First-principles data

Q: What does ωB97X-D3(BJ) give for the reactant-side complex (gas-phase protolysis, RuF5 + CH3CH2OH → Ru(CH3CH2O)F4 + HF) (S = 3/2)?
A: The distance between the Ru and F atoms whose bond is broken in the reaction is 1.84 Å, the Mayer bond order of the Ru–F bond broken in the reaction is 0.86, the distance between the H and O atoms whose bond is broken in the reaction is 0.97 Å, the Mayer bond order of the H–O bond broken in the reaction is 0.93, the ruthenium–oxygen distance for the bond that the reaction forms is 2.08 Å and the Ru-O MBO (bond formed on reaction) is 0.45.

Task: estimate the LAK on r2SCAN geometries result for an O atom (bonded to 3 Ga; 3.80 Å from the defect) at an O vacancy holding one H (charge -1; as H on metal; the missing O was bonded to 3 Ga; nearest metals Ga at 1.5 Å, Ga at 1.7 Å, Ga at 2.0 Å, Ga at 3.1 Å and Ga at 3.3 Å) in a-Ga$_{2}$O$_{3}$ (remark: such values missed their lab check; a learned potential made the glass; metals trap two of the electrons).
Answer: nuclear quadrupole coupling constant C_Q of ¹⁷O 5.12 MHz

Q: What does ωB97X-D3(BJ) give for gaseous NbPhCl4⁺ (doublet, cation of: tetrachloro(phenyl)niobium)?
A: The lowest spin population on an individual chlorine atom from Hirshfeld analysis is 0.00 and the maximum Hirshfeld spin population on a single Cl atom is 0.18.

Task: estimate the DD-PBE0 on HSE06 geometries result for the Y$_{Hf}$-F$_{O}$ complex in ordered Hf$_{0.5}$Zr$_{0.5}$O$_{2}$ [Pc] (polar orthorhombic phase, Hf and Zr in alternate (001) planes, charge -1, spin 1/2, on the O site with 1 Hf and 2 Zr at a mean 2.11 Å, about C1 symmetry, nucleus: Zr with 7 O at 2.07 to 2.21 Å, 3.31 Å from the atom with the most spin) (remark: hardly checked against measurements for such a metal; this charge is never the stable one; much of the isotropic part may be the PAW potential's error; the isotropic part is numerically unsure by about 3 MHz; the orbital term is left out, and may be large; the isotropic part lacks core polarization).
Answer: ⁹¹Zr isotropic hyperfine coupling constant 21.1 MHz

Task: estimate the DFT-HSE06 result for the Zn$_{In}$-Si$_{In}$ complex in bixbyite indium sesquioxide [Ia$\bar{3}$] (charge +1, spin 1/2, on the In site with 6 O at a mean 2.19 Å and the In site with 6 O at a mean 2.19 Å, about C1 symmetry, nucleus: In with 6 O at 2.10 to 2.29 Å, 2.2 Å from the atom with the most spin) (remark: a lower, rearranged state exists; the isotropic part lacks core polarization).
Answer: smallest-magnitude principal component of the indium-115 hyperfine interaction -75.8 MHz, intermediate-magnitude principal value of the ¹¹⁵In hyperfine tensor -77.5 MHz and ¹¹⁵In hyperfine A-tensor eigenvalue with the largest absolute value -79.2 MHz

Q: What does HSE06-D3(BJ) on r2SCAN+rVV10 geometries give for one Cl atom on free-standing graphene with a divacancy whose 4 rim atoms are replaced by O (at the transition state for passing through) (remark: bonds of the sheet break open; the spin state depends on the k-mesh)?
A: The M$_{tot}$ (spin) is 1 μB.

Task: estimate the BEEF-vdW on rev-vdW-DF2 geometries result for an ordered monolayer of the alkene C10H20 (Ge-H* + R-CH=CH2 → Ge-CH2CH2R*, R = octyl) on Ge(111) with every atop Ge site capped by one H atom (coverage 3.61 molecules nm⁻², 1 per surface cell) (remark: not checked against measurements).
Answer: energy of reaction per attached molecule starting from the unfunctionalised substrate and the gas (negative if downhill) -1.58 eV

Task: estimate the r2SCAN+rVV10 result for Ca-doped tetragonal (P42/nmc) Hf$_{0.75}$Zr$_{0.25}$O$_{2}$ with Ca on 6.25% of cation sites and compensating vacancies on 3.12% of O sites (stress-free, Hf$_{23}$Zr$_{7}$Ca$_{2}$O$_{62}$ SQS supercell, one configuration) (remark: the tetragonal cell is distorted, and is tetragonal only on average).
Answer: average Z*$_{Born}$(Ca) 2.54 e, average Z*$_{Born}$(Hf) 5.20 e, average Z*$_{Born}$(Zr) 5.30 e and average Z*$_{Born}$(O) -2.61 e

Q: What does LAK on r2SCAN geometries give for a Zn atom (bonded to 4 O; 3.98 Å from the defect) at an O vacancy holding one H (charge +1; as H on metal; the missing O was bonded to 1 Ga and 3 Zn; nearest metals Zn at 1.9 Å, Zn at 1.9 Å, Ga at 2.0 Å, Zn at 2.4 Å and Zn at 3.7 Å) in amorphous GaZnO_x (Ga/Zn = 1/1) (remark: such values missed their lab check; a learned potential made the glass)?
A: The electric quadrupole interaction constant C_Q(⁶⁷Zn) is 23.9 MHz.

Task: estimate the harmonic transition-state theory on RPBE//rev-vdW-DF2 result for the reaction (MeCp)* → cyclo[C(CH2)CHCHCHCH]* + H* on Si-terminated HfSi(210) (axes b < c < a).
Answer: log10 of the forward rate constant in s⁻¹ at 200 °C 0.0, log10 of the forward rate constant in s⁻¹ at 300 °C 2.1, log10 of the forward rate constant in s⁻¹ at 400 °C 3.7 and log10 of the reverse rate constant in s⁻¹ at 300 °C, per site at unit coverages 6.5

Task: estimate the r2SCAN+rVV10//rev-vdW-DF2 result for the reaction Ti(CH$_{3}$)Cl$_{3}$* + H* → TiCl$_{3}$* + CH$_{4}$* on Al-terminated Al$_{3}$Ti(110) precovered with 17.1 H per nm² (1.4 nm² of surface per periodic cell) (remark: the same calculation in rev-vdW-DF2 missed its lab check on clean surfaces' barriers; the layer rearranges into a higher form than its reference, and a lower one may exist; the search may have missed a lower arrangement of the layer).
Answer: activation barrier with respect to the separately adsorbed reactants 0.28 eV

Q: What does r2SCAN on r2SCAN+rVV10 geometries give for a surface Mo atom (bonded to 10 Mo, and to Si of the adsorbate; 0.1 Å above the adsorbate-free surface's top heavy atom) beside reacted SiI4 (split into Si (on Mo) and 4 × I (on Mo)) on bare (110)-oriented molybdenum surface (at a coverage of 0.89/nm²) (remark: other products may be lower)?
A: The Mo Bader charge (ground state) is 0.13 e and the final-state Bader charge of Mo, including the core-hole charge is -0.32 e.

Q: What does HSE06 on r2SCAN geometries give for an In atom (bonded to 6 O; 3.61 Å from the defect) at an O vacancy holding one H (charge +1; as H on metal; the missing O was bonded to 3 In and 1 Zn; nearest metals In at 2.1 Å, Zn at 2.4 Å, In at 2.6 Å, In at 2.7 Å and In at 3.0 Å) in amorphous In-Zn oxide (In:Zn = 2:1) (remark: such values missed their lab check, which had only other elements; a learned potential made the glass; includes a lasting rearrangement of the glass)?
A: The nuclear quadrupole interaction constant C_Q(¹¹⁵In) is -193 MHz.

Task: estimate the HSE06+D3(BJ) result for a non-bridging O bonded to one Si near the a-SiO$_{2}$/1L MoS$_{2}$ interface (depth in a-SiO$_{2}$ = 1.1 Å, relative to interface 1) (remark: one site in one model; includes a wider rearrangement of the stack; the defect moves or rebonds away from this site; this method missed its lab check).
Answer: ε(+1/-1) − E$_{VBM}$ (monolayer MoS$_{2}$) 0.34 eV

Q: What does HISS give for V_O defect in the interface region of a-HfO$_{2}$ on a-Al$_{2}$O$_{3}$ (depth in a-HfO$_{2}$ = 5.5 Å, relative to interface 1) (remark: one site in one model; a metastable level in HSE06; the same calculation in HSE06 missed its lab check)?
A: The (+1/0) charge transition level above the VBM of amorphous HfO$_{2}$ is 4.82 eV.

Q: What does ωB97M-V//r2SCAN+rVV10 give for the etch step *Ga + *PH2 + HBr(g) → *Ga-Br + PH3(g) (HBr turning PH2 into PH3; once the site has reacted with 2 HBr) on bare GaP(110) (1.25 nm² cell) (remark: not checked against measurements; a higher saddle may lie on the way; the saddle covers only a later part of the step; the saddle covers only part of the step)?
A: The E$_{TS}$ − E$_{products}$(ads) is 0.96 eV.